DFT-PBEsol gives RuNi₃Si₈ (space group #221) ((001) in-plane biaxial strain of +1.6%) a ρph(300 K) in the ab plane of 12.91 micro-ohm cm, a c-axis resistivity due to electron-phonon scattering at 300 K of 13.68 micro-ohm cm, a dimensionless electron–phonon coupling λel-ph of 0.236 and an electronic MFP λe (T = 300 K) of 16.46 nm.
DFT (r2SCAN) gives MoNiAs (space group #189) a ρph(300 K) in the ab plane of 107.0 micro-ohm cm, a c-axis resistivity due to electron-phonon scattering at 300 K of 109.4 micro-ohm cm, a dimensionless electron–phonon coupling λel-ph of 0.645 and an electronic MFP λe (T = 300 K) of 2.386 nm.
DFT (r2SCAN) gives Nb2PtAu (space group P4/mmm) a ρph(300 K) in the ab plane of 13.35 micro-ohm cm, a c-axis resistivity due to electron-phonon scattering at 300 K of 17.67 micro-ohm cm, a dimensionless electron–phonon coupling λel-ph of 0.481 and an electronic MFP λe (T = 300 K) of 7.232 nm.
DFT (r2SCAN) gives HfCuNi (space group I4mm) (on the lattice of HfPdNi) a ρph(300 K) in the ab plane of 18.72 micro-ohm cm, a c-axis resistivity due to electron-phonon scattering at 300 K of 21.89 micro-ohm cm, a dimensionless electron–phonon coupling λel-ph of 0.298 and an electronic MFP λe (T = 300 K) of 8.698 nm.